Simulation summary

| compound | symmetry | case | theory | result |
|---|---|---|---|---|
| CaLa2O2 | - | (101) film, about 12 Å thick (on the ordered crystal's own axes), with Pr for the outermost La | SOGGA | N(E) within ~0.2 eV of E_F 1.605 states/eV per atom; DOS spin polarization near E_F 49.76 %; maximum site-projected spin moment 2.089 Bohr magnetons |
| trigonal HfTaSi2C4 | P3m1 | - | r2SCAN | N(E) within ~0.2 eV of E_F 0.359 states/eV per atom |